Compound	Case	Method	Remark	Result
an antiparallel bilayer of PtS2 with its upper layer shifted 1/6 of the cell's long diagonal from AbC CbA stacking	under a vertical pressure of 1 GPa, sites lettered from the bottom, anions in capitals, AbC AcB is at 1/3	r2SCAN+rVV10	not checked against measurements	energy (enthalpy) relative to AbC AcB stacking 98.17 meV per unit cell; interlayer spacing between the facing atomic planes 3.246 Å; electrostatic potential step (vacuum above minus below) 19.8 mV
antiparallel bilayer ZrSe₂ halfway between the AbC AcB and AbC BaC stackings	compressed along the stacking direction at 1 GPa, stacking written bottom first, anions in caps	HSE06-D3(BJ) on r2SCAN+rVV10 geometries	not checked against measurements; sensitive to the layer spacing, which this method didn't relax	energy (enthalpy) relative to AbC AcB stacking 27.34 meV per unit cell
antiparallel bilayer of HfS2 with its upper layer shifted 1/6 of the cell's long diagonal from AbC CbA stacking	under a vertical pressure of 2 GPa, sites lettered from the bottom, anions in capitals, AbC AcB is at 1/3	r2SCAN+rVV10	not checked against measurements	energy (enthalpy) relative to AbC AcB stacking 73.52 meV per unit cell; interlayer spacing between the facing atomic planes 3.110 Å; electrostatic potential step (vacuum above minus below) 12.2 mV
180°-twisted HfSe₂ bilayer with AbC CbA stacking	compressed along the stacking direction at 2 GPa, stacking written bottom first, anions in caps	optB86b-vdW	not checked against measurements; sensitive to the choice of valence shells	energy (enthalpy) relative to AbC AcB stacking 140.77 meV per unit cell; interlayer spacing between the facing atomic planes 3.368 Å
antiparallel bilayer of SnSe2 with its upper layer shifted 5/12 of the cell's long diagonal from AbC CbA stacking	under a vertical pressure of 2 GPa, sites lettered from the bottom, anions in capitals, AbC AcB is at 1/3	r2SCAN+rVV10	not checked against measurements	energy (enthalpy) relative to AbC AcB stacking 22.62 meV per unit cell; interlayer spacing between the facing atomic planes 2.871 Å; electrostatic potential step (vacuum above minus below) 27.8 mV
antiparallel bilayer of PtSe2 with its upper layer shifted 1/6 of the cell's long diagonal from AbC CbA stacking	under a vertical pressure of 4 GPa, sites lettered from the bottom, anions in capitals, AbC AcB is at 1/3	r2SCAN+rVV10	not checked against measurements	energy (enthalpy) relative to AbC AcB stacking 212.11 meV per unit cell; interlayer spacing between the facing atomic planes 3.016 Å; electrostatic potential step (vacuum above minus below) 26.9 mV
antiparallel bilayer SnS₂ halfway between the AbC AcB and AbC BaC stackings	compressed along the stacking direction at 4 GPa, stacking written bottom first, anions in caps	optB86b-vdW	not checked against measurements; sensitive to the choice of valence shells	energy (enthalpy) relative to AbC AcB stacking 57.24 meV per unit cell; interlayer spacing between the facing atomic planes 2.634 Å